DFT results

pristine (110) facet of W, ordered monolayer of the alcohol C8H18O (R-OH → RO* + ½ H2, R = octyl), areal density 4.04 nm⁻², 2-molecule supercell by rev-vdW-DF2 (remark: this kind of calculation missed its lab check; such tilts were far too large) → mean tilt of the tails from the surface normal 43.5 degrees
gas-phase reaction AsH2(NHMe) → AsH3 + HN=CH2 by r2SCAN-D4//PBE0-D3(BJ) (remark: not checked against measurements) → activation enthalpy at 298 K (one step) 242.0 kJ/mol
orthorhombic Hf0.5Zr0.5O2(100) on amorphous SiO2, Zr atom (bonded to 1 H at 1.97 Å and 7 O at 2.03 to 2.38 Å; bonded to the added H; 1.0 Å into the orthorhombic Hf0.5Zr0.5O2 from the interface) at interstitial H (charge -1; 1.1 Å into the orthorhombic Hf0.5Zr0.5O2 from the interface) in a stack by HSE06 ΔSCF (remark: atoms' shifts narrowly missed their lab check; one small model of the interface; the alloy is an ordered stand-in) → core-level Zr 3d binding-energy shift (relative to the same atom without the defect) -0.74 eV
Ti-decorated Σ11 (113)[1-10] STGB of FCC Cu, 1.18 solutes per nm² of boundary by RPBE (remark: the same calculation in r2SCAN missed its lab check) → segregation energy from its most stable site in bulk Cu (negative if bound) (most stable site) -0.14 eV
zinc-blende SiGe, substitutional yttrium impurity at the silicon site, ordered-alloy cell, N↑ − N↓ equivalent to 1 μB with defect charge 0 and 0 μB with defect charge -1 by r2SCAN + one-dimensional multiphonon theory with HSE06 coupling (remark: from an extrapolated curve; near or past the s-wave limit, so it only shows fast capture; such values missed their lab check badly, and real capture can be far faster) → direct multiphonon capture cross-section at 300 K (hole capture at charge -1) 1.5e-13 cm²
free pair of neutral fluorine and titanium atoms, lowest-lying state found, unrestricted orbitals by scalar-relativistic r2SCAN → expectation value of S² (1.5 Å apart) 3.76
reaction Ta(CH3)3Cl2(g) + 2 Si3H8(g) → TaSi2(s) + SiCl2(g) + 3 SiH3CH3(g) + 7/2 H2(g) by r2SCAN+rVV10//rev-vdW-DF2 (remark: this method missed its lab check, putting depositions too far uphill) → electronic reaction energy -2.10 eV, reaction free energy with each gas at 1 bar (200 °C) -4.39 eV, reaction free energy with each gas at 1 bar (300 °C) -4.83 eV, reaction free energy with each gas at 1 bar (400 °C) -5.26 eV
free pair of neutral calcium and xenon atoms, in the lowest electronic state located by scalar-relativistic r2SCAN → energy of the next electron configuration found above the lowest (0.3 Å apart) 0.80 eV, energy of the next electron configuration found above the lowest (0.45 Å apart) 0.83 eV, energy of the next electron configuration found above the lowest (1 Å apart) 0.08 eV, energy of the next electron configuration found above the lowest (1.1 Å apart) 0.56 eV, energy of the next electron configuration found above the lowest (1.2 Å apart) 0.12 eV, energy of the next electron configuration found above the lowest (1.3 Å apart) 0.19 eV
4H-SiC(0001), with one H on each top Si atom, after replacing 6.1 H per nm² by F, reaction H(surface) + 1/2 F2(g) → F(surface) + 1/2 H2(g), simulation cell with a 0.98 nm² cross-section parallel to the surface by HSE06//r2SCAN+rVV10 (remark: r2SCAN+rVV10 missed its lab check on metals; on the hexagonally stacked one of this polytype's two terraces) → mean reaction energy (from zero up to this coverage) -4.05 eV
amorphous TiO2 with 4.1 OH per nm², full inhibitor layer of (dimethylamino)trimethylsilane (bound by SiMe3(NMe2) + H* → SiC3H9* + C2H7N), 1.46 nm² cell, 3.4 molecules per nm² by ωB97M-V//r2SCAN+rVV10 (remark: r2SCAN+rVV10 missed its lab check on layers' densities and losses; one patch of a glass that a learned potential made) → mean reaction energy per molecule -1.06 eV, reaction energy of putting back the most weakly held molecule -1.02 eV
tetragonal (P42/nmc) Hf0.5Zr0.5O2 co-doped with Gd on 6.25% and Ge on 3.12% of the cation sites, with compensating vacancies on 1.56% of the O sites, cell and ions relaxed to zero stress, single Zr15Hf14Gd2GeO63 SQS cell by r2SCAN+rVV10 (remark: this method missed its lab check) → energy relative to the polar Pca21 phase -12.1 meV per formula unit
third transition state in the aqueous cleavage of the Si-O bond of Si(OH)2(O⁻)-OSiH3 (a cluster model of SiO2 in an alkali) by water (helped by H3PO4), 3 further explicit waters, etchant at 1 mol/L, associative path; at this point: H transfer by B3LYP-D4/C-PCM → Si-O distance (bond to the leaving group) 1.874 Å, magnitude of the imaginary frequency 590 cm-1
gas-phase reaction GaH2(NMe2) → GaH + HNMe2 by ωB97M(2)//PBE0-D3(BJ) (remark: not checked against measurements) → activation enthalpy at 298 K (one step) 254.6 kJ/mol
amorphous SiO2 slab bearing 4.1 OH per square nanometer of surface, band of the rock of CH3 bonded to C (mixed with the C-C stretch of CH2 bonded to C and Si; wag of CH2 bonded to C and Si; the higher in wavenumber of 2 such; one mode per cell) at the reacting site after the step O-H* + Si(nPr)Cl3 → O-Si(nPr)Cl2* + HCl, cell covering 1.5 square nanometres by r2SCAN+rVV10 (remark: not checked against measurements; one small patch, and a learned potential made the glass; the product may have lower forms) → infrared intensity (per cell, field normal to the surface) 2.2 km/mol
C2H5 on the (110) surface of molybdenum by r2SCAN+rVV10//rev-vdW-DF2 (remark: the same calculation in rev-vdW-DF2 missed its lab check) → formation energy (against CH4(g) and H2(g)) 0.38 eV
dissociation of N2H into NH and N in the gas phase, parent molecule: diazenyl radical by CCSD(T)//ωB97X-D3(BJ) (remark: not checked against measurements; the neutral has a lower form) → bond dissociation energy at 0 K 5.84 eV
gaseous NbF4⁻, singlet, anion of: niobium tetrafluoride by r2SCAN-D4//ωB97X-D3(BJ) → electronic energy of the triplet relative to the singlet 0.21 eV
polar o-phase (Pca21) ZrO2 (010) film with 8 layers of metal ions and vacuum on both sides, P ∥ c, 2 H2O(ads) per face, 27 Å² cell by LDA on r2SCAN+rVV10 geometries (remark: the same calculation in r2SCAN+rVV10 missed its lab check) → surface energy (mean of both faces, relative to the crystal and free H2O at 0 K) -0.45 J/m², energy change from the bare film (per H2O taken up, negative if favorable) -1.990 eV
MgSiO3 (amorphous), reaction Si-O + H2O → Si-OH + H-O of one molecule with one Si-O bond, attack on Si in one SiO4 unit, breaking a representative 1.61 Å bond to O with 1 Si and 3 Mg neighbors at 82°, 99° and 113° to that bond by transition-state theory on r2SCAN+rVV10 (remark: not checked against measurements; a learned potential made the glass; other bonds change too; may be several orders of magnitude too high; the search is unsure in glasses with a metal; includes the molecule's move from another atom, where it may react more easily; the attacked bond doesn't fully break; no tunnelling or back reaction) → log10 of the rate constant in s⁻¹ (once the molecule is beside the bond, 25 °C) -9.2
YAl3N4 (Cm, #8), substitutional titanium impurity at the yttrium site, ordered phase of the alloy by r2SCAN with HSE06 band edges + a polaron self-interaction correction (remark: less sure for a partly filled d or f shell; the host's gap may be too narrow; this method missed its lab check) → transition level above valence band (+1/0) 2.96 eV, transition level below conduction band (+1/0) 0.75 eV
a-InGaZnO4 at a low density of 4.75 g/cm³, Ga atom (neighbours O at 1.84, 1.85, 1.86 and 1.95 Å; nearest metal Ga at 3.20 Å; 1.86 Å from the defect) at an O vacancy (charge +2; the missing O was bonded to 1 In and 2 Ga; nearest metals Ga at 1.9 Å, Ga at 2.0 Å, In at 2.4 Å, Ga at 3.3 Å and Ga at 3.5 Å) by HSE06 on r2SCAN geometries (remark: such values missed their lab check; a learned potential made the glass) → quadrupole coupling C_Q of ⁷¹Ga 18.7 MHz, field-gradient asymmetry η 0.52
scandium-doped AlN, hexagonal BN-like polymorph with planarity enforced, 8.33% cation-site doping, epitaxially strained to the (0001) plane of the wurtzite phase at +1% biaxial strain, single Al44Sc4N48 SQS by r2SCAN+rVV10 → volume per cation site 19.04 Å³, c/a ratio 1.376, mean in-plane stress (positive if tensile) -26.0 GPa
isolated N atom on free-standing pristine single-layer 1H-MoS2, at the saddle point for passage through the sheet by r2SCAN+rVV10 (remark: bonds of the sheet break open) → harmonic wavenumber of the guest with the sheet held still (highest mode) 809 cm-1, harmonic wavenumber of the guest with the sheet held still (2nd highest mode) 568 cm-1, harmonic wavenumber of the guest with the sheet held still (3rd highest mode) 402 cm-1
cubic boron phosphide, fluorine interstitial by hybrid DFT (HSE06) (remark: a lower state may be missing; this method missed its lab check) → highest stable charge 1 e, lowest stable charge -1 e
ion-pair production in the gas phase (e + MoClBr → MoCl⁺ + Br⁻ + e) by CCSD(T)//ωB97X-D3(BJ) (remark: not checked against measurements) → thermochemical threshold energy at 0 K 8.20 eV
dititanium nitride (Ti2N) (P4_2/mnm, #136), substitutional silicon impurity at the nitrogen site, element-rich limits at μi = μi(pure element) or where a vacancy formation energy reaches zero, other compounds neglected by PBEsol on r2SCAN geometries (remark: not checked against measurements) → solution energy (Ti-rich, Si from bulk Si) 1.18 eV, solution energy (N-rich, Si from bulk Si) 5.59 eV
gas-phase dissociative electron attachment e⁻ + Co(EtCp)2 → Co(EtCp) + EtCp⁻ by PBE0-D3(BJ)//ωB97X-D3(BJ) (remark: not checked against measurements) → thermochemical threshold energy at 0 K 2.00 eV
orthorhombic platinum monogermanide, relaxed using the r2SCAN functional, b the shortest axis and c the longest by hybrid DFT (HSE06) → ballistic conductance per area (across the (111) plane) 0.433 ×10¹⁵ S/m²
polar o-ZrO2 co-doped on the cation sublattice with Lu (12.5%) and Ta (12.5%), σ = 0, one Zr24Lu4Ta4O64 SQS supercell, coherent polarization reversal with polar/spacer layer exchange by r2SCAN+rVV10 (remark: not checked against measurements) → energy of the reversed state relative to the start, with the dopants left in place -4.5 meV per formula unit, spontaneous polarization (half the charge switched along c) 53.3 μC/cm²
atomic S on the Si-terminated C54-TiSi2(111) surface, axes a < b < c, 1.5 S atoms/nm², most stable site by rev-vdW-DF2 (remark: this method missed its lab check on pure metals; the clean surface is partly reconstructed) → adsorption energy (S taken from gaseous H2S minus H2, negative if exothermic) -1.41 eV
the reaction Ni(Me-amd)* → Ni* + Me-amd* on Al/Ni-terminated NiAl(110) precovered with 4.3 CN per nm², 0.94 nm² cell, Me-amd: N,N'-dimethylacetamidinate by rev-vdW-DF2 (remark: this method missed its lab check on clean surfaces' barriers; the saddle has no imaginary mode on a rigid slab; the layer rearranges into a higher form than its reference, and a lower one may exist; the search may have missed a lower arrangement of the layer) → energy of the transition state less that on the clean surface, both relative to the gas -0.91 eV
a-HfO2 on a-Al2O3, Al atom (bonded to 4 O at 1.71 to 1.72 Å; 2.2 Å from the defect's centre; 1.5 Å into the amorphous Al2O3 from the interface) at an O vacancy (charge +2; 1.9 Å into the amorphous Al2O3 from the interface) in a stack by hybrid DFT (HSE06) (remark: one small model of the interface; includes a wider rearrangement of the stack) → intrinsic-atomic-orbital (IAO) charge of Al (ground state) 1.31 e